First-principles data

Within HSE06, orthorhombic ScIn2N3 (space group Immm, no. 71) is found to have a calculated band gap of 1.8 eV.
Within r2SCAN, YScGaN3 (space group P3m1) (+0.5% uniaxial strain along [1-100]) is found to have an average Poisson strain of -0.169 %.
Within OFR2, Ti2NbAl3 (space group Cmmm) is found to have an E_f of -0.4 eV atom⁻¹.
cubic Mg6Ga2N (space group Fm-3m, no. 225) was studied in HSE06, where its electronic density of states near the Fermi level (within about 0.2 eV) equals 0.382 states/eV per atom.
Within LDA, cubic AlTaO4 (space group F-43m, no. 216) (on the lattice of GaTaO4) is found to have a one-third of the trace of the high-frequency dielectric tensor of 2.236, a directionally averaged long-wavelength refractive index of 1.495 and a linear birefringence (e-ray index minus o-ray index) of 0.000.
Within PBEsol, tetragonal LaBi2O4Br (space group P4/mmm, no. 123) (-1.6% uniaxial strain along [100]) (remark: without LO-TO splitting) is found to have a highest Γ-point phonon frequency of 504 cm^-1.
tetragonal La3In2 (space group I4/mmm, no. 139) was studied in HSE06 (remark: without LO-TO splitting), where its highest Γ-point phonon frequency equals 106 cm^-1.
Within optB88-vdW, cubic VCu3 (space group Pm-3m, no. 221) (on the lattice of VIr3) is found to have a lowest zone-centre optic mode frequency (negative when imaginary) of 119.4 cm^-1.
Within PET-OMat-S (machine-learned potential), tetragonal HfTaInAl (space group P4mm, no. 99) is found to have a modulus of rigidity (Hill average) of 46.90 GPa, a VRH-averaged elastic modulus E of 124.4 GPa, a stiffness matrix element C11 of 231.9 GPa, a stiffness matrix element C12 of 57.49 GPa, a stiffness matrix element C13 of 81.32 GPa and a stiffness matrix element C33 of 172.3 GPa.
tetragonal YCuNiB2C (space group I-4m2, no. 119) was studied in PBEsol, where its lowest zone-centre optic mode frequency (negative when imaginary) equals 145.2 cm^-1, its ab-plane electron-phonon resistivity at 300 K equals 26.45 μΩ-cm, its 300 K lattice-scattering resistivity along c equals 37.69 μΩ-cm, its electron-phonon interaction constant lambda equals 0.737 and its electron mean free path at 300 K equals 4.189 nm.
Zr3Sb2O3 (space group Cmcm) was studied in r2SCAN, where its average volume per atom equals 22 Å³/atom.
Within PBEsol, orthorhombic BaLaAgS3 (space group Cmcm, no. 63) (+3% uniaxial strain along [001], other dimensions held) is found to have a calculated Eg^dir of 2.005 eV.